According to B2GP-PLYP-D3(BJ)//ωB97X-D3(BJ), the reaction FSO₃H(g) → HOSFO(g) + O(g) (parent molecule: fluorosulfonic acid) (remark: not checked against measurements) has a bond dissociation energy at 0 K of 4.22 eV.
At the B2GP-PLYP-D3(BJ)//ωB97X-D3(BJ) level, the gas-phase dissociation Rh(EtCp)(cod) → Rh(EtCp) + cod (cod: 1,5-cyclooctadiene) (remark: not checked against measurements) shows a bond dissociation energy at 0 K of 4.29 eV.
At the r2SCAN-D4//ωB97X-D3(BJ) level, the gas-phase dissociation AlH3(NEtMe2) → AlH2(NEtMe2) + H (remark: not checked against measurements) shows a bond dissociation energy at 0 K of 3.56 eV.
At the B2GP-PLYP-D3(BJ)//ωB97X-D3(BJ) level, the gas-phase dissociation InCl2(Me-amd) → InCl(Me-amd) + Cl (Me-amd: N,N'-dimethylacetamidinato) (remark: not checked against measurements) shows a bond dissociation energy at 0 K of 4.02 eV.